* AlN(0001) with every outermost Al atom capped, 75% by NH2 and 25% by NH3, trimethoxy(propyl)silane adsorbed, lateral cell area: 1.00 nm²: optB88-vdW//r2SCAN+rVV10 (remark: not checked against measurements; the polar slab has an unscreened field) molecular adsorption energy (negative if bound) -0.99 eV
* OH-terminated amorphous Al2O3 (7.2 OH nm⁻²), B2H6 adsorbed, lateral cell area: 1.11 nm²: rev-vdW-DF2//r2SCAN+rVV10 (remark: not checked against measurements; includes a surface proton's move; one patch of a glass that a learned potential made; the slab has a lower form) molecular adsorption energy (negative if bound) -0.45 eV
* amorphous SiO2 with 4.1 OH per nm², methoxo(methyl)bis(methylcyclopentadienyl)hafnium adsorbed on a full inhibitor layer of acetic acid (bound by AcOH + OH* → C2H3O2* + H2O; 3.4 per nm²), 1.45 nm² cell: r2SCAN+rVV10 (remark: not checked against measurements; one patch of a glass that a learned potential made; the slab has a lower form) molecular adsorption energy (negative if bound) -0.87 eV
* clean ruthenium (0001) surface, tricarbonyl(2,3-dimethylbutadiene)ruthenium adsorbed on a full inhibitor layer of acetylacetone (enol) (bound by Hacac → C5H7O2* + ½ H2; 2.5 per nm²), less one molecule per cell,, lateral cell area: 1.57 nm²: r2SCAN+rVV10 (remark: not checked against measurements; it binds more strongly between the inhibitors; the inhibitors move aside, over an unknown barrier) molecular adsorption energy (negative if bound) -1.04 eV
* hydroxylated m-ZrO2(-111) surface (4.5 bridging OH/nm²), tetrakis(dimethylamido)hafnium adsorbed on a full inhibitor layer of (dimethylamino)trimethylsilane (bound by SiMe3(NMe2) + H* → SiC3H9* + C2H7N; 3.0 per nm²), lateral cell area: 1.33 nm²: rev-vdW-DF2//r2SCAN+rVV10 (remark: not checked against measurements) molecular adsorption energy (negative if bound) -0.62 eV
* bare Cu(111), tetrakis(dimethylamido)zirconium adsorbed on a full inhibitor layer of acetylacetone (enol) (bound by Hacac → C5H7O2* + ½ H2; 2.7 per nm²), less one molecule per cell,, 1.48 nm² cell: r2SCAN+rVV10 (remark: not checked against measurements; the inhibitors move aside, over an unknown barrier) molecular adsorption energy (negative if bound) -1.20 eV
* beta-Si3N4 (0001) with 6.0 OH and 6.0 NH groups per nm², acetic acid adsorbed, lateral cell area: 1.50 nm²: r2SCAN+rVV10 (remark: not checked against measurements; the slab has a lower form) molecular adsorption energy (negative if bound) -0.83 eV
* clean molybdenum (110) surface, tetrakis(dimethylamido)hafnium adsorbed on a full inhibitor layer of acetylacetone (enol) (bound by Hacac → C5H7O2* + ½ H2; 3.3 per nm²), lateral cell area: 1.54 nm²: r2SCAN+rVV10 (remark: not checked against measurements) molecular adsorption energy (negative if bound) -0.76 eV
* bare W(110), tetrakis(dimethylamido)hafnium adsorbed on a full inhibitor layer of thiophene (bound by thiophene → C4H4S*; 2.7 per nm²), less one molecule per cell,, 1.48 nm² cell: optB88-vdW//r2SCAN+rVV10 (remark: not checked against measurements) molecular adsorption energy (negative if bound) -1.17 eV
* H-terminated Si(100)-(2×1), one H per surface dimer atom, bis(cyclopentadienyl)dihydridomolybdenum adsorbed, lateral cell area: 1.18 nm²: r2SCAN+rVV10 (remark: not checked against measurements) molecular adsorption energy (negative if bound) -0.50 eV
* OH-terminated amorphous Ta2O5 (4.7 OH nm⁻²), (cyclopentadienyl)trimethoxohafnium adsorbed, lateral cell area: 1.27 nm²: HSE06-D3(BJ)//r2SCAN+rVV10 (remark: not checked against measurements; includes a rearrangement of the surface; one patch of a glass that a learned potential made; the slab has a lower form) molecular adsorption energy (negative if bound) -2.35 eV
* bare TiN(100), MoCl5 adsorbed on a full inhibitor layer of pivalic acid (bound by tBuCOOH → C5H9O2* + ½ H2; 3.9 per nm²), less one molecule per cell,, 1.78 nm² cell: rev-vdW-DF2//r2SCAN+rVV10 (remark: not checked against measurements; the adsorbed precursor is ionized, so this holds only at about one per cell) molecular adsorption energy (negative if bound) -1.30 eV
* OH-terminated amorphous HfO2 (6.7 OH nm⁻²), tetrakis(ethylmethylamido)hafnium adsorbed on a full inhibitor layer of acetylacetone (enol) (bound by Hacac + OH* → C5H7O2* + H2O; 3.3 per nm²), lateral cell area: 1.19 nm²: ωB97M-V//r2SCAN+rVV10 (remark: not checked against measurements; crowded by its periodic images; one patch of a glass that a learned potential made) molecular adsorption energy (negative if bound) -0.87 eV